First-principles data

compound	symmetry	theory	remark	result
tetragonal KReO<sub>4</sub>	I4<sub>1</sub>/a, No. 88	HSE06	-	computed minimum direct band gap 5.67 eV
tetragonal Cs<sub>4</sub>CoO<sub>4</sub>	P-42<sub>1</sub>c, No. 114	PBE	-	magnetic moment 0.00 μB/atom
hexagonal Os<sub>7</sub>Si	P-6m2, No. 187	r2SCAN	the magnetic order is undecided	maximum local moment m<sub>max</sub> 0.09 μ_B; magnetic polarization J 0.06 T; spin polarization ratio at the Fermi energy (absolute value) 11 %; energy advantage of parallel spin alignment over the best alternative arrangement 0.5 meV per magnetic atom
trigonal SrBi<sub>2</sub>O<sub>6</sub>	P-31m, No. 162	r2SCAN	-	modulus of elasticity in shear 38 GPa; modulus of elasticity 98 GPa
tetragonal KHgO	I4/mmm, No. 139	HSE06	-	computed minimum direct band gap 2.63 eV
MnOsP	P-6	r2SCAN	-	maximum local moment m<sub>max</sub> 3.61 μ_B; magnetic polarization J 0.00 T; spin polarization ratio at the Fermi energy (absolute value) 0.0 %; energy advantage of parallel spin alignment over the best alternative arrangement -28 meV per magnetic atom
trigonal K<sub>2</sub>TiF<sub>6</sub>	P-3m1, No. 164	r2SCAN+U	-	enthalpy of formation -3.51 eV atom⁻¹
rhombohedral BaZr(BO<sub>3</sub>)<sub>2</sub>	R-3c, No. 167	HSE06	-	computed band gap 6.04 eV